DFT results

1. AlTi<sub>2</sub>N MAX phase, V<sub>Ti</sub> (q = 0) center, 32-atom cell, chemical potentials of the pure elements: MACE-MPA-0 (machine-learned potential) energy of formation 3.44 eV
2. ordered W<sub>0.5</sub>Mo<sub>0.5</sub>SeTe (P-6m2, #187), Sb<sub>Se</sub> center, 1 out of 8: rev-vdW-DF2 a 3.446 Å, unit-cell edge length c 13.31 Å, average nearest-neighbor distance at the 3-coordinate dopant site 2.744 Å, volumetric strain based on volume per atom -0.060 %
3. SnNbS<sub>4</sub> (P2/m, #10): PBE+D3(BJ) electronic density of states near the Fermi level (within about 0.2 eV) 0.444 states/eV per atom
4. Mg2AgSn2 (I41/amd), (001) surface, 10.5 Å film: PET-OMat-S (machine-learned potential) surface formation energy 0.55 J/m^2
5. LiHg3 (P63/mmc), (0001) surface, 7.1 Å film: rev-vdW-DF2 electronic density of states near the Fermi level (within about 0.2 eV) 0.418 states/eV per atom
6. Sc3GaN4 (P4/mmm): r²SCAN a 3.151 Å, unit-cell edge length c 8.835 Å
7. ordered Sr<sub>0.5</sub>Ca<sub>0.5</sub>ZrAl<sub>4</sub> (R3m, #160), Ti<sub>Zr</sub> center (next to 12 Al, 1 Ca and 3 Zr), 1 out of 8: PET-OMat-S (machine-learned potential) substitution energy E<sub>sub</sub> 0.76 eV
8. NiCo<sub>3</sub>Si<sub>8</sub> (Pmmm, #47), V<sub>Si</sub> (q = 0) center (next to 4 Co), 24-atom cell, chemical potentials of the pure elements: LDA (remark: doubtful: it includes the strain energy of another functional's geometry) energy of formation 2.88 eV
9. bismuth sulfide, Br<sub>S</sub> center (3-fold site) in a sheet, 1 out of 18: PBEsol (remark: doubtful) WF 4.28 eV
10. Ta2WRu (P4/mmm), Hf substituting for Ta, 1 in 16: PBEsol a 3.177 Å, unit-cell edge length c 6.370 Å, average nearest-neighbor distance at the 8-coordinate dopant site 2.779 Å, volumetric strain based on volume per atom 0.423 %
11. WC-type TaC (P-6m2), Mo substituting for Ta, 1 in 18: LDA substitution energy E<sub>sub</sub> 0.10 eV
12. C49 zirconium disilicide, (001) surface, slab thickness = 9.1 Å: PBEsol surface formation energy 1.74 J/m^2
13. rutile hafnium oxide (P4<sub>2</sub>/mnm, #136), (001) surface, slab thickness = 8.0 Å: CHGNet 0.3.0 (machine-learned potential) surface formation energy 1.66 J/m^2
14. MoTiS<sub>4</sub> (P-6m2, #187): PBE+D3(BJ) a 3.218 Å, unit-cell edge length c 11.88 Å
15. ZrTiSi2 (Pmn21), (100) surface, 3.7 Å film: r²SCAN (remark: doubtful: it includes the strain energy of another functional's geometry) surface formation energy 1.96 J/m^2
16. AlMg (R-3m, #166), (10-10) surface, slab thickness = 3.5 Å: PBE WF 3.76 eV